{"formula": "Cd3ZnSe2Te2", "sg": "No. 38", "xc": "HSE06 hybrid DFT", "theoretical lowest direct bandgap [eV]": 1.373}
{"formula": "Ni2CuAl", "sg": "P4/mmm", "xc": "EAM (force field)", "remark": "doubtful: it relaxed to a cell whose proportions differ from the given one's by over 8%", "bulk modulus K [GPa]": 65}
{"formula": "GaAl3PAs3", "sg": "No. 160", "xc": "DFT (PBEsol)", "remark": "without LO-TO splitting", "highest-frequency Γ mode without LO–TO splitting [1/cm]": 432}
{"formula": "Fr3ScF6", "sg": "I4/m", "xc": "HSE06 hybrid DFT", "theoretical lowest direct bandgap [eV]": 7.853}